First-principles data

According to r2SCAN with HSE06 band edges, interstitial H in CdP2 (I4122) (in the growth that favours it most) (remark: further charges may be stable) has a formation energy E_f of the defect with charge +1 for a Fermi level at the top of the valence band of 0.50 eV and a formation energy E_f of the defect with charge -1 for a Fermi level at the top of the valence band of 3.19 eV.
According to r2SCAN with HSE06 band edges, the Co_Zr defect in monoclinic zirconium oxide (defect formation energy minimized over growth conditions) has a formation energy for EF in the middle of the band gap of 1.39 eV.
According to DFT (r2SCAN), Ti6Bi2As(0001) (P-62m) (Ti3Bi2-terminated, with Ti3As beneath) has a WF of 4.04 eV.
At the DFT (r2SCAN) level, Mn5SiB2(101) (I4/mcm) (Mn-terminated, with Si beneath) shows a WF of 3.92 eV.